Simulation summary

Within DFT-HSE06, a lithium substitutional on gallium in zincblende GaSb (using elemental reference phases for the atomic chemical potentials) (remark: an unsure finite-size correction; not checked against measurements) is found to have a defect formation energy E^f for a mid-gap Fermi level of 0.44 eV, a most stable charge state with the Fermi level at midgap of -2 e, a charge-state -1 formation energy (EF at the VB maximum) of 1.04 eV and a charge-state -2 formation energy (EF at the VB maximum) of 1.32 eV.
Within B3LYP-D4/C-PCM, the first transition state in the aqueous cleavage of the Ti-N bond of TiF3-NH2 (a cluster model of the oxidised surface of a nitride of Ti) by HO2⁻ (keeping its O-O bond) (3 further explicit waters, etchant at 1 mol/L, a path on which the metal first binds the new group; at this point: Ti-O forms) is found to have a Ti–N_LG distance (LG: leaving group) of 2.234 Å, an imaginary frequency (absolute value) of 102 cm⁻¹, a bond-forming Ti–O distance of 2.827 Å and a ∠(incoming group···central atom–leaving group) of 92 °.
Within DFT-PBEsol, the band of the Si-O stretch of OH bonded to Si (mixed with the motion of the slab's own bonds; bend of OH bonded to Si; the higher in wavenumber of 2 such; 6 modes per cell) at the reacting site after the step O-SiMe3* + BCl3 → O-BCl2* + SiMe3Cl (earlier: SiMe3(NMe2) binds at O-H and loses NMe2 as HNMe2) on low-cristobalite SiO2(101) (single-silanol coverage: 4.9 nm⁻²) (supercell cross-section 1.6 nm²) (remark: not checked against measurements; the product may have lower forms) is found to have an IR intensity per cell from the dynamic dipole normal to the surface of 190 km/mol.
Within r²SCAN on HSE06 geometries, a lanthanum substitutional on zirconium adjacent to an oxygen monovacancy in monoclinic ZrO2 (charge +2, spin 1/2, on the O site with 3 Zr at a mean 2.09 Å, about C1 symmetry, nucleus: La with 7 O at 2.24 to 3.00 Å, part of the defect, 3.29 Å from the atom with the most spin) (remark: the isotropic part lacks core polarization) is found to have an isotropic part of the ¹³⁹La hyperfine tensor of -7.53 MHz and an anisotropic HF constant b of ¹³⁹La (defined by A∥ = a + 2b) of 1.00 MHz.
Within r²SCAN-D4//ωB97X-D3(BJ), the homogeneous gas-phase protolytic reaction between Ti(CH3)Cl3 and CH3OH producing Ti(CH3O)(CH3)Cl2 and HCl (remark: the same calculation in ωB97M-V missed its lab check on transition metals' reaction enthalpies) is found to have an enthalpy change of the reaction at 298 K of -8.1 kJ/mol.
the gas-phase reaction Si(OCH3)3(CH2CH2CH3) + Si(OH)(OSiH3)3 → Si(OH)(OCH3)2(CH2CH2CH3) + Si(OCH3)(OSiH3)3 (second reactant: a molecular model of a lone silanol; surface modeled: silica) was studied in transition-state theory with Eckart tunneling on r²SCAN-D4//ωB97X-D3(BJ) (remark: not checked against measurements; one step's saddle wasn't found in DFT), where its log10 k at 100 °C (high-pressure limit, k in cm³ molecule⁻¹ s⁻¹) equals -28.5, its log10 k at 200 °C (high-pressure limit, k in cm³ molecule⁻¹ s⁻¹) equals -26.5, its log10 k at 300 °C (high-pressure limit, k in cm³ molecule⁻¹ s⁻¹) equals -25.2 and its log10 k at 400 °C (high-pressure limit, k in cm³ molecule⁻¹ s⁻¹) equals -24.2.
the reaction AlH(hfac)* → AlH* + hfac* on Al/Cu-terminated η2-CuAl(001) (axes b < c < a) (hfac: hexafluoroacetylacetonate) was studied in optB88-vdW//rev-vdW-DF2 (remark: this method puts whole depositions too far uphill), where its reaction energy with each species adsorbed separately equals 0.75 eV.
Within LAK on r²SCAN geometries, Zn2SnO4 (P4122) with Al on 3.12% of the Zn sites (7.7×10²⁰ cm⁻³) (periodic array of neutral dopants, site beside 6 O, at the undoped r2SCAN lattice, no spin-orbit coupling) (remark: the same calculation in HSE06 missed its lab check) is found to have a Fermi energy referenced to the VBM of 3.176 eV, an increase in the optical gap ΔEg,opt of 0.906 eV, an electron optical effective mass of 0.403 m0 and a bare plasma frequency ωp of 1.63 eV.